DFT results

At the RPBE-D3(0) on r2SCAN+rVV10 geometries level, one H2 molecule on free-standing monolayer h-BN with a single B vacancy (dissociated and chemisorbed) (remark: one such state, which may not be the lowest) shows a net spin magnetic moment μ_s of 1 μB.

At the hybrid DFT (HSE06) level, an O vacancy with added N near the interface of amorphous Al2O3 on amorphous InGaZnO4 (5.1 Å into the amorphous Al2O3 from interface 2) (remark: one site in one model) shows a net spin polarization N↑ − N↓ in charge state -1 of 0.00 μB, a nearest-neighbor distance of the N atom, to Al, charge state -1 of 1.795 Å and an IAO-based partial atomic charge on N at total charge -1 of -1.15 e.

According to rev-vdW-DF2 on r2SCAN+rVV10 geometries, one O2 molecule on free-standing monolayer 1H-WS2 with two S vacancies, one in each face and as close as they can be (in its physisorption well) (remark: the molecule can also react with the sheet) has a net spin magnetic moment μ_s of 2 μB.

At the hybrid DFT (HSE06) level, monolayer penta-PdSe₂ (free-standing) containing Cu_Pd (remark: such sites, shapes and spins missed their lab check) shows a M_tot (spin only, q = +1) of 0.0 μB, a minimum Cu–Se distance for defect charge +1 of 2.38 Å, a q_Bader(Cu), charge state +1 of 0.49 e, a M_tot (spin only, q = 0) of 1 μB, a minimum Cu–Se distance for defect charge 0 of 2.43 Å and a q_Bader(Cu), charge state 0 of 0.54 e.

At the hybrid DFT (HSE06) level, a Si dangling bond (backed by three Si, a centre of the Pb family) near the interface of N-containing SiO₂ on Si(110) (Si side of interface 2, d = 1.0 Å) (remark: one site in one model) shows a net spin polarization N↑ − N↓ in charge state 0 of 1 μB, a minimum bond length at the Si atom (Si–Si bond), charge state 0 of 2.325 Å, an IAO-based partial atomic charge on Si at total charge 0 of -0.08 e and a largest atomic Hirshfeld spin population, on Si, charge state 0 of 0.56 μB.

At the hybrid DFT (HSE06) level, a single oxygen vacancy flanked by 2 N that substitute for 2 O, near the interface of amorphous HfO₂ on amorphous InGaZn₄O₇ (within non-crystalline InGaZn₄O₇, 0.6 Å from interface no. 1) (remark: one site in one model) shows a net spin polarization N↑ − N↓ in charge state -1 of 1 μB and a largest atomic Hirshfeld spin population, on Ga, charge state -1 of 0.34 μB.

At the hybrid DFT (HSE06) level, a near-interface V_O at the 4H-SiC(112̄0)/SiO₂ interface (at a depth of 4.7 Å in amorphous SiO₂ from interface 2, 2-fold coordinated by Si) (remark: one site in one model) shows a net spin polarization N↑ − N↓ in charge state +2 of 0.00 μB and a shortest Si-Si distance across the vacancy in charge state +2 of 5.28 Å.

According to HSE06+D3(BJ), an O dangling bond backed by a single Hf near the interface of amorphous HfO₂ deposited on monolayer WS₂ (within non-crystalline HfO₂, 2.0 Å from interface no. 1) (remark: one site in one model) has a net spin polarization N↑ − N↓ in charge state +1 of 0.00 μB, a minimum bond length at the O atom (O–O bond), charge state +1 of 1.44 Å and an IAO-based partial atomic charge on O at total charge +1 of -0.44 e.

At the RPBE-D3(0) on r2SCAN+rVV10 geometries level, one F atom on free-standing monolayer h-BN with a divacancy (at its landing site) (remark: bonds of the sheet break open) shows a net spin magnetic moment μ_s of 1 μB.

According to hybrid DFT (HSE06), oxygen vacancy near the a-HfO₂/a-InGaZnO₄ interface (a-InGaZnO₄ side, 4.1 Å from interface 2, local coordination 1 Ga + 3 In) (remark: one site in one model; the defect moves or rebonds away from this site) has a net spin polarization N↑ − N↓ in charge state +2 of 0.00 μB and a shortest interatomic distance across the vacant site, Ga-In, for charge state q = +2 of 3.10 Å.

According to hybrid DFT (HSE06), a vacancy of W beside O on Se's site in free-standing monolayer 2H-WSe2 (remark: the spin is unsure; such sites, shapes and spins missed their lab check) has a M_tot (spin only, q = 0) of 2 μB and a M_tot (spin only, q = -2) of 0.0 μB.

According to hybrid DFT (HSE06), Si on an outer site of N in free-standing monolayer MoSi2N4 (remark: such sites, shapes and spins missed their lab check) has a M_tot (spin only, q = -1) of 0.0 μB.

At the hybrid DFT (HSE06) level, model 2 of the a-SiO₂/a-InGaZnO₄ interface with a nearby O vacancy and added N (within non-crystalline SiO₂, 1.7 Å from interface no. 1) (remark: one site in one model) shows a net spin polarization N↑ − N↓ in charge state +1 of 0.00 μB, a nearest-neighbor distance of the N atom, to O, charge state +1 of 1.465 Å and an IAO-based partial atomic charge on N at total charge +1 of -0.66 e.

At the hybrid DFT (HSE06) level, oxygen vacancy near the a-HfO₂/a-Al₂O₃ interface (at a depth of 3.1 Å in amorphous Al₂O₃ from interface 2, 3-fold coordinated by Al) (remark: one site in one model; the defect moves or rebonds away from this site) shows a net spin polarization N↑ − N↓ in charge state +2 of 0.00 μB and a shortest Al-Al distance across the vacancy in charge state +2 of 3.05 Å.

According to hybrid DFT (HSE06), an O vacancy with added H near the interface of HfO2/SiO2 on Si0.75Ge0.25(001) strained to Si (in amorphous SiO₂, 0.1 Å from interface 1, where SiO₂ meets the top (001) surface of Si₀.₇₅Ge₀.₂₅) (remark: one site in one model) has a net spin polarization N↑ − N↓ in charge state +1 of 0.00 μB, a nearest-neighbor distance of the H atom, to Si, charge state +1 of 1.67 Å and an IAO-based partial atomic charge on H at total charge +1 of -0.18 e.

According to RPBE-D3(0) on r2SCAN+rVV10 geometries, one O2 molecule on free-standing pristine monolayer 1H-MoS2 (in its physisorption well) has a net spin magnetic moment μ_s of 2 μB.